With PBE, we obtain for a 2D sheet of ordered W₀.₅Mo₀.₅S₂ an electron affinity of 5.60 eV.
Calculations on a 2D sheet of GaS (uniaxial strain of +0.5% in the sheet plane, transverse to the shortest primitive vector) with PBE yield an electron affinity of 3.97 eV.
Calculations on a 2D sheet of In₂GaSb₃S₉ with PBEsol (remark: doubtful) yield an electron affinity of 4.62 eV.
With r2SCAN, we obtain for a 2D sheet of GeSe (under an in-plane biaxial strain of +0.5%) (remark: doubtful) an electron affinity of 3.33 eV.
With HSE06@PBE, we obtain for a sheet of W2Mo2S5Se3 (+2.4% uniaxial strain in its plane, at right angles to a shortest lattice vector) (remark: doubtful) an electron affinity of 3.50 eV.
With HSE06@PBE, we obtain for a sheet of GaSe (-1% biaxial strain in its plane) an electron affinity of 3.17 eV.
Calculations on a 2D sheet of TiSnS₄ (under an in-plane biaxial strain of +3%) with PBE yield an electron affinity of 6.34 eV.
Calculations on a 2D sheet of In₅GaTe₂Se₄ (under an in-plane biaxial strain of +3%) with HSE06+D3(BJ) (remark: doubtful) yield an electron affinity of 4.46 eV.